Computed values

a-InGaZnO₄, Zn atom (bonded to 4 O; to 5 O without the defect; 2.38 Å from the defect) at an O vacancy holding one H (charge -1; as H on metal; the missing O was bonded to 2 In and 1 Zn; nearest metals In at 2.0 Å, In at 2.1 Å, Zn at 2.4 Å, Ga at 2.8 Å and Ga at 2.9 Å) by DFT-r2SCAN (remark: not checked against measurements; a learned potential made the glass; metals trap two of the electrons, and in HSE06 such forms are almost never as stable as charge +1; without the cell's charged background, about 0.2 eV higher per unit of positive charge; with the core hole its sign may differ) → Zn 1s binding energy shift in the initial-state approximation, relative to the Zn mean in the pristine film 0.00 eV, initial-state Zn 1s core-level binding energy shift relative to the same atom in the defect-free structure 0.50 eV
free pair of neutral bromine and yttrium atoms, energetically most favorable electronic state identified by scalar-relativistic r2SCAN → energy of the highest occupied orbital at an internuclear distance of 2.2 Å -3.92 eV
the reaction NH3* → NH2* + H* on Ru/Si-terminated CsCl-type RuSi(110) by harmonic transition-state theory on r2SCAN+rVV10//rev-vdW-DF2 (remark: the same calculation in rev-vdW-DF2 missed its lab check on barriers) → log10 k_fwd (s⁻¹) at 200 °C -2.8, log10 k_fwd (s⁻¹) at 300 °C -0.2, log10 k_fwd (s⁻¹) at 400 °C 1.7, log10(k_rev/s⁻¹) at 300 °C, per site at unit coverages 3.9, log10 of the reaction probability per incident gas molecule at 300 °C -6.6
2H-AlN, point defect B(N), defect charge +4, off-center B resembling an interstitial next to a vacancy, scattering by free carriers excluded, 1e20 defects per cm³, mean over crystal directions by r2SCAN + T-matrix and Boltzmann transport (remark: this method missed its lab check on dopants that give free carriers; the defect's scattering is probably a little low) → relative lowering of the 300 K lattice thermal conductivity 68 %, increase in thermal resistivity at 300 K 6.1 m K/kW
gaseous MoOCl4, name: tetrachlorooxomolybdenum by B2GP-PLYP-D3(BJ)//ωB97X-D3(BJ) (remark: not checked against measurements) → first vertical ionization energy 10.93 eV, adiabatic ionisation energy 10.11 eV, vertical first electron affinity 3.89 eV, adiabatic electron affinity Eea 4.19 eV, vertical electron detachment energy of the anion 4.27 eV
single F-for-O substitution in an amorphous oxide with cation composition In:Ga:Zn = 10:1:1, charge: +1, species: fluoride, F neighbors: In 2.17 Å, In 2.18 Å by DFT-r2SCAN (remark: a learned potential made the glass) → harmonic wavenumber of the highest localised defect vibration (host immobilised) 378 cm-1, Bader effective charge of that F -0.80 e
monolayer MoSe₂ capped with one MoSSe layer (S-Mo-Se, Se facing up) in AbA CaC stacking order, stacking order: bottom → top, anions: uppercase, in-plane lattices: strained to match by rev-vdW-DF2 with spin-orbit coupling (remark: not checked against measurements) → theoretical band gap 0.70 eV
3-atom Sn cluster on the bare TiN(100) surface, lowest-energy isomer identified, without surface reaction by r2SCAN+rVV10 (remark: this method missed its lab check) → per-atom dissociation energy of the supported cluster into isolated adatoms 0.19 eV, dissociation energy for loss of one atom as an isolated adatom 0.18 eV, binding energy per atom relative to free atoms (positive = bound) 3.20 eV